First-principles data

With PBEsol ΔSCF on r2SCAN+rVV10 geometries, we obtain for a Cl atom (in Cl5W; bonded to W) of reacted WCl6 (split into Cl5W (on Ir) and Cl (on Ir)) on bare (111)-oriented iridium surface (θ = 0.98 nm⁻²) (remark: its lab check passed, but had no case like this; other products may be lower; a charge-transfer final state, so the main line may lie higher) a binding energy of the Cl 2p3/2 photoemission line (zero at the Fermi level, calibrated using one measured line) of 197.83 eV.

With RPBE ΔSCF on r2SCAN+rVV10 geometries, we obtain for a Cl atom (bonded to P, and to Ru of the surface) of intact adsorbed PCl3 on bare RuAl(110) (coverage 1.00 per nm²) (remark: its lab check passed, but had no case like this; at best metastable, as a reacted form is lower) a binding energy of the Cl 2p3/2 photoemission line (zero at the Fermi level, calibrated using one measured line) of 198.81 eV.

With PBEsol ΔSCF on r2SCAN+rVV10 geometries, we obtain for a surface Cl atom (bonded to Hf of the adsorbate; 2.6 Å above the adsorbate-free surface's top heavy atom) beside reacted HfCp2Me2 (split into C11H13ClHf (with Cl from the slab, with no bond to the surface) and CH3 (on Si)) on Cl-covered Si(100)-p(2×1) with all dimers doubly occupied (one Cl per dimer Si) (θ = 0.85 nm⁻²) (remark: its lab check passed, but had no case like this; other products may be lower) a Cl 2p3/2 core-level binding energy (CLBE, from the surface's pre-adsorption vacuum level, aligned to one measured peak) of 203.45 eV.

Calculations on a Cl atom (bonded to Zr, and to Hf of the surface; one of 2 alike) of intact adsorbed ZrCl4 on surface-hydroxylated m-HfO2(-111) (2.3 OH_t and 2.3 OH_br per nm²) (θ = 0.76 nm⁻²) with HSE06 ΔSCF on r2SCAN+rVV10 geometries (remark: its lab check passed, but had no case like this; at best metastable, as a reacted form is lower; a bond of the surface opens) yield a Cl 2p3/2 core-level binding energy (CLBE, from the surface's pre-adsorption vacuum level, aligned to one measured peak) of 203.71 eV.

With HSE06 ΔSCF on r2SCAN+rVV10 geometries, we obtain for a Cl atom (in Cl2HSi; bonded to Si; one of 2 alike) of the adsorbed product of the step O-H* + SiHCl3 → O-SiHCl2* + HCl on α-cristobalite SiO2(101) surface with 4.9 single silanol groups per nm² (θ = 0.61 nm⁻²) (remark: its lab check passed, but had no case like this; the product may have lower forms) a Cl 2p3/2 core-level binding energy (CLBE, from the surface's pre-adsorption vacuum level, aligned to one measured peak) of 206.47 eV.

With RPBE ΔSCF on r2SCAN+rVV10 geometries, we obtain for a Cl atom (bonded to Si) of intact adsorbed SiCl2 on bare (111)-oriented rhodium surface (θ = 1.01 nm⁻²) (remark: its lab check passed, but had no case like this; at best metastable, as a reacted form is lower) a binding energy of the Cl 2p3/2 photoemission line (zero at the Fermi level, calibrated using one measured line) of 198.85 eV.

With r2SCAN ΔSCF on r2SCAN+rVV10 geometries, we obtain for a Cl atom (bonded to Zr, and to Al of the surface; one of 4 alike) of intact adsorbed ZrCl4 on clean (10-10) surface of AlN (θ = 1.08 nm⁻²) (remark: its lab check passed, but had no case like this) a Cl 2p3/2 core-level binding energy (CLBE, from the surface's pre-adsorption vacuum level, aligned to one measured peak) of 204.40 eV.

With r2SCAN ΔSCF on r2SCAN+rVV10 geometries, we obtain for a Cl atom (bonded to Al and Ni of the surface) of reacted WCl6 (split into Cl4W (on Al and Ni) and 2 × Cl (on Al and Ni)) on clean (110) surface of NiAl (θ = 1.08 nm⁻²) (remark: its lab check passed, but had no case like this; other products may be lower) a binding energy of the Cl 2p3/2 photoemission line (zero at the Fermi level, calibrated using one measured line) of 198.61 eV.

Calculations on a Cl atom (bonded to Hf, and to Si of the surface; one of 2 alike) of intact adsorbed HfCl4 on (111)-oriented CoSi2 with a bare surface ending in the atomic planes Si, Co, Si (θ = 0.91 nm⁻²) with RPBE ΔSCF on r2SCAN+rVV10 geometries (remark: its lab check passed, but had no case like this; at best metastable, as a reacted form is lower) yield a binding energy of the Cl 2p3/2 photoemission line (zero at the Fermi level, calibrated using one measured line) of 198.81 eV.

With RPBE ΔSCF on r2SCAN+rVV10 geometries, we obtain for a Cl atom (in ClMoO2; bonded to Mo, and to Co of the surface) of reacted MoO2Cl2 (split into ClMoO2 (on Co) and Cl (on Co)) on bare (0001)-oriented cobalt surface (θ = 1.19 nm⁻²) (remark: its lab check passed, but had no case like this; other products may be lower) a binding energy of the Cl 2p3/2 photoemission line (zero at the Fermi level, calibrated using one measured line) of 198.82 eV.

Calculations on a Cl atom (bonded to Si) of intact adsorbed SiH2Cl2 on bare (110)-oriented molybdenum surface (θ = 0.89 nm⁻²) with r2SCAN ΔSCF on r2SCAN+rVV10 geometries (remark: its lab check passed, but had no case like this; at best metastable, as a reacted form is lower) yield a binding energy of the Cl 2p3/2 photoemission line (zero at the Fermi level, calibrated using one measured line) of 199.13 eV.

With RPBE ΔSCF on r2SCAN+rVV10 geometries, we obtain for a Cl atom (in BCl2; bonded to B, and to Ni of the surface) of reacted BCl3 (split into BCl2 (on Ni and Si) and Cl (on Si)) on bare (010) surface of NiSi (space group Pnma, b < a and b < c) (θ = 0.89 nm⁻²) (remark: its lab check passed, but had no case like this; the thin slab distorts; the surface is metastable, as it has a lower form; other products may be lower) a binding energy of the Cl 2p3/2 photoemission line (zero at the Fermi level, calibrated using one measured line) of 198.68 eV.

With r2SCAN ΔSCF on r2SCAN+rVV10 geometries, we obtain for a Cl atom (bonded to 3 Ru of the surface) of reacted SiCl4 (split into Cl3Si (on Ru) and Cl (on Ru)) on bare (0001)-oriented ruthenium surface (θ = 0.99 nm⁻²) (remark: its lab check passed, but had no case like this; other products may be lower) a binding energy of the Cl 2p3/2 photoemission line (zero at the Fermi level, calibrated using one measured line) of 198.80 eV.

Calculations on a Cl atom (bonded to Al) of gaseous chlorodiethylaluminium (AlEt2Cl) (free molecule) with RPBE ΔSCF on r2SCAN+rVV10 geometries (remark: its lab check passed, but lacked some of these elements) yield a Cl 2p3/2 CEBE (vs. vacuum, calibrated to one measured line) of 205.17 eV and a Cl 2p3/2 XPS chemical shift referenced to the Cl atom bonded to H in the free HCl molecule of -2.22 eV.

Calculations on a Cl atom (in ClMoO2; bonded to Mo, and to W of the surface) of reacted MoO2Cl2 (split into ClMoO2 (on W) and Cl (on W)) on bare W(110) (coverage 0.88 per nm²) with PBEsol ΔSCF on r2SCAN+rVV10 geometries (remark: its lab check passed, but had no case like this; other products may be lower) yield a binding energy of the Cl 2p3/2 photoemission line (zero at the Fermi level, calibrated using one measured line) of 198.94 eV.

Calculations on a Cl atom (bonded to Al; accepting 2 H bonds from O) of intact adsorbed AlCl on (0001)-oriented α-Al2O3 with its surface hydroxylated to 15.3 bridging OH per nm² (θ = 0.73 nm⁻²) with PBEsol ΔSCF on r2SCAN+rVV10 geometries (remark: its lab check passed, but had no case like this; partly dissociated, with a bond stretched by over 18%) yield a Cl 2p3/2 core-level binding energy (CLBE, from the surface's pre-adsorption vacuum level, aligned to one measured peak) of 201.69 eV.